First-principles data

At the r2SCAN+rVV10 level, a Pca2_1 ZrO2 (011) slab in vacuum (12 cation layers) (P_s along c, 1 × (F⁻ adsorbed on the + face, F replacing O on the − face) per cell of area 38 Å²) (remark: not checked against measurements) shows a change from the bulk in the spacing between cation layers 1 and 2 (counted from the polarization's positive face) of -21.9 %, a change from the bulk in the spacing between cation layers 2 and 3 (counted from the polarization's positive face) of 10.7 %, a change from the bulk in the spacing between cation layers 3 and 4 (counted from the polarization's positive face) of -2.9 %, a change from the bulk in the spacing between cation layers 4 and 5 (counted from the polarization's positive face) of 1.7 %, a change from the bulk in the spacing between cation layers 5 and 6 (counted from the polarization's positive face) of -1.0 % and a change from the bulk in the spacing between cation layers 6 and 7 (counted from the polarization's positive face) of 0.4 %.